{"formula": "MgZnSe2", "sg": "P-4m2", "case": "B on Zn's site, an ordered alloy, in the growth that favours it most, with chemical potentials relative to the elements of -0.41 eV for B and -1.59 eV for Zn", "xc": "r2SCAN+rVV10 with HSE06 band edges", "remark": "not checked against measurements", "formation energy with Fermi level at valence band top (charge +1) [eV]": -0.08, "formation energy with Fermi level at valence band top (charge -1) [eV]": 5.44, "formation energy with Fermi level in mid gap [eV]": 1.39}
{"formula": "ZrSiO4", "sg": "No. 141", "case": "N at the O position, total spin moment of 0 μB in the +1 charge state and 1 μB in the 0 charge state", "xc": "DD-r2SCAN + one-dimensional multiphonon theory with HSE06 coupling", "remark": "one charge is never the lowest (negative U); the same atoms are lower as another defect; a lower electronic state was found; the carrier changes its orbital on the way; one vibration describes it poorly; other routes probably dominate; such values missed their lab check badly, and real capture can be far faster", "direct multiphonon capture cross-section at 300 K (hole capture at charge 0) [cm²]": 1.7e-16}
{"formula": "a-InGaO (In:Ga = 2:1)", "case": "O atom (bonded to 3 In; 2.44 Å from the defect) at an O vacancy (charge +2; the missing O was bonded to 2 In and 1 Ga; nearest metals Ga at 1.9 Å, In at 2.5 Å, In at 2.8 Å, In at 3.2 Å and In at 3.6 Å)", "xc": "HSE06 on r2SCAN geometries", "remark": "such values missed their lab check; a learned potential made the glass; includes a lasting rearrangement of the glass", "quadrupole coupling C_Q of ¹⁷O [MHz]": 3.33}
{"formula": "the gas-phase reaction Ir(Me-amd)3 → Ir(Me-amd)2 + Me-amd", "case": "Me-amd: N,N'-dimethylacetamidinato", "xc": "a collision-limit estimate on r2SCAN-D4//PBE0-D3(BJ)", "remark": "not checked against measurements", "log10 of an upper bound on the high-pressure rate constant in s⁻¹ (400 °C)": 1.1}
{"formula": "V_O defect in the vicinity of the interface between a-Al2O3 and the (11-20) surface of ZnO", "case": "2.3 Å into the ZnO from interface 1, total charge 0, reaction: the O vacancy + H2 → 2 H on its cations", "xc": "r2SCAN+rVV10", "remark": "one path at one site in one model; more than one step, with one saddle converged; not checked against measurements", "energy of the transition state relative to the neutral site alone and H2 in the gas [eV]": 1.84}
{"formula": "short-circuited W(110)/Hf0.5Zr0.5O2(001)/W(110) capacitor with a polar Pca2_1 film", "case": "thickness 8 cation layers, ordered alloy, bcc-W strained to the film's in-plane lattice, single domain, abrupt interfaces, cubic fluorite as the polarization reference, top interface enriched by 1/6 O per outermost cation, polarization pointing up", "xc": "r2SCAN+rVV10", "remark": "not checked against measurements", "out-of-plane electric field in the film (negative if it opposes the polarization) [MV/cm]": 2.5}
{"formula": "amorphous phase of In-Ga-Zn-O with 2:3:1 cation stoichiometry", "case": "O atom (neighbours Ga at 1.90 Å (which has 5 O), Ga at 2.01 Å (5 O), In at 2.17 Å (6 O), Ga at 2.19 Å (5 O); 2.4 Å from the defect) at an O vacancy (charge +2; the missing O was bonded to 1 In and 2 Ga; nearest metals In at 2.1 Å, Ga at 2.3 Å, Ga at 2.5 Å, Ga at 2.6 Å and Ga at 3.5 Å), broadening of 1 eV, energy axis shifted so the ZnO peak matches experiment", "xc": "LAK with a full core hole on r2SCAN geometries", "remark": "such values missed their lab check; a learned potential made the glass", "onset of the O K-edge absorption (where the cross-section reaches 0.25 Mb) [eV]": 532.28, "centroid of the O K-edge absorption (over 528 to 548 eV) [eV]": 538.72, "peak energy of the O K-edge absorption (1st of 2 peaks) [eV]": 534.8, "peak energy of the O K-edge absorption (2nd of 2 peaks) [eV]": 540.9}
{"formula": "SiH4* → SiH3* + H* on Rh(111) already carrying 11.9 × 10¹⁴ F adatoms/cm²", "case": "in-plane cell area 1.01 nm²", "xc": "harmonic transition-state theory on optB88-vdW//rev-vdW-DF2", "remark": "the same calculation in rev-vdW-DF2 missed its lab check on clean surfaces' barriers", "log10 of the reaction probability per collision from the gas (300 °C, if the layer doesn't block it)": -2.1}